Simulation summary

Mg2 S3 Zn1 (space group Cc, No. 9) by DD-RSH-CAM with spin-orbit coupling => calculated E_gap 5.02 eV
Bi2 Te1 Y3 (space group I4/mmm, No. 139) by DFT (r2SCAN) => calculated E_gap 0.00 eV
Al2 Ge2 O7 (space group C2/c, No. 15) by an optimally tuned hybrid with spin-orbit coupling => calculated E_gap 7.32 eV
Ga4 S1 Se3 (space group P21/m, No. 11) by r²SCAN+rVV10 => calculated E_gap 1.58 eV